r2SCAN meta-GGA gives Rh2PdAuNi4Ge4 in #107 ((001) in-plane biaxial strain of -0.8%) a mean density of states in a window of roughly ±0.4 eV centred on EF of 0.286 states/eV per atom, an energy relative to the unstrained structure of 1.433 meV/atom and an average in-plane normal stress (+ tensile, − compressive) of -2.150 GPa. HSE06 hybrid DFT gives HfZr2Rh6Ga3 in #71 (under an applied pressure of 2.5 GPa) a mean density of states in a window of roughly ±0.4 eV centred on EF of 0.224 states/eV per atom.